monoclinic BiO₆SbW (Cm) / DFT-HSE06 / computed band gap 2.37 eV